Simulation summary

Compound; Space group; System; Method; Remark; Result
Rh; Fm-3m; free-standing 1.21 nm thick (110) film, 9 atomic layers, with 9.8 Cl atoms/nm² adsorbed in an ordered layer on the top face, 300 K, current along [001]; PBEsol on rescaled r2SCAN geometries; "not checked against measurements; functionals differ widely on its moments; the adsorbed atoms are so close that they probably repel and overlap"; "width-normalised Sharvin conductance GSh/W 20.1 G₀/nm; ballistic conductance per unit cross-sectional area 1.29 ×10¹⁵ S/m²; ballistic G/A as a fraction of the bulk value 0.540; bulk-normalized conductivity (CRTA, same τ as bulk) 0.271; G_bal/G_bal,clean along the same crystal direction 0.799"
bare TiN(100); -; "surface Ti atom (bonded to 5 N, and to C of the adsorbate; 0.1 Å below the adsorbate-free surface's top heavy atom; one of 2 alike) beside intact adsorbed benzaldehyde, coverage 0.86 per nm²"; RPBE ΔSCF on r2SCAN+rVV10 geometries; "its lab check passed, but had no case like this; its calibration, in a metal, may not carry over"; Ti 2p3/2 XPS peak position on a Fermi-referenced binding-energy scale calibrated with one measured line 454.87 eV